Calculated properties

Task: estimate the DFT-LDA result for Cd1 Se5 Zn4 in Cm.
Answer: orientationally averaged effective hole mass (harmonic average) 0.247 m_e